First-principles data

- Cr2NiIr3 in P-62m: r2SCAN E_f -0.15 eV per atom
- CuAg2F6 in P2/m, #10: r2SCAN E_f -1.44 eV per atom
- Mn13Si2 in Cmmm: r2SCAN E_f -0.05 eV per atom
- MgIrAs2Se6 in P21: r²SCAN+rVV10 E_f -0.46 eV per atom